Calculated properties

A Ga atom (bonded to 3 C, and to O of the surface) of intact adsorbed GaEt3 on clean (-111) face of ZrO2 in the monoclinic phase (adsorbed at a surface density of 0.75 × 10¹⁴ per cm²) was studied in r2SCAN+rVV10, where its min. Ga-C bond distance equals 1.99 Å, its d_max(Ga–C) equals 2.06 Å, its interatomic distance of the Ga-O bond (adsorbate to substrate) equals 1.95 Å and its z coordinate relative to the highest non-hydrogen atom of the slab without adsorbate equals 1.8 Å.